The (010) surface of CsDyCdTe3 [Cmcm] (ending in half a plane of Cs over 2 Te, from the bulk band edges) was studied in HSE06 hybrid DFT (remark: 4f levels left out), where its ionization potential equals 3.04 eV.
theta-TaN(10-10) [P-6m2] (N termination above Ta) was studied in r2SCAN meta-GGA, where its electron work function equals 5.40 eV. Experiment gives TaN (phase not stated) a work function of 4.3 eV (film, approximate, gate metal).
NaTbP2S6(101) [P-1] (2 S termination above S, from the bulk band edges) was studied in HSE06 hybrid DFT (remark: 4f levels left out), where its electron affinity equals 3.08 eV.
A native oxygen interstitial (O_i) in MgCrO4 [Cmcm] was studied in r2SCAN with HSE06 band edges, where its number of unpaired spins in charge state +1 equals 1 and its number of unpaired spins in charge state 0 equals 0.00.